First-principles data

RuAl (space group Pm-3m, #221), vacancy-mediated migration of K, on the Al sublattice, in a pair with one Al vacancy / DFT-r2SCAN (remark: a structure wasn't relaxed in its final electronic state; in the lowest pair an atom of Ru has filled the Al vacancy and left its own site empty) / net atomic charge of K from Bader analysis, lowest-energy state: 0.49 e / magnetic moment of K in the lowest-energy state: 0 Bohr magnetons / defect relaxation volume in the ground state: 8.6 Å3 / shortest K–Ru interatomic distance in the most stable configuration: 2.59 Å / shortest K–Al interatomic distance in the most stable configuration: 2.74 Å
Ni3Si (space group Pm-3m, #221), vacancy-mediated migration of K, on the Ni sublattice, in a pair with one Ni vacancy / DFT-r2SCAN (remark: in the lowest pair an atom of Si has filled the Ni vacancy and left its own site empty) / net atomic charge of K from Bader analysis, lowest-energy state: 0.53 e / magnetic moment of K in the lowest-energy state: 0 Bohr magnetons / defect relaxation volume in the ground state: 10.5 Å3 / shortest K–Ni interatomic distance in the most stable configuration: 2.43 Å / shortest K–Si interatomic distance in the most stable configuration: 2.97 Å